Formula & Case & Method & Lowest Wiberg bond order from Cr to ammonia & Highest Wiberg bond order from Cr to ammonia & Cr-OH bond order (Wiberg) & Cr–OH2 Wiberg bond index \\
\hline
aqueous-phase [Cr(NH$_{3}$)$_{4}$(OH)(H$_{2}$O)]2+ & spin-3/2 octahedral complex & ωB97M-V/SMD//B3LYP-D4 with no outer waters & 0.32 & 0.41 & 0.61 & 0.28 \\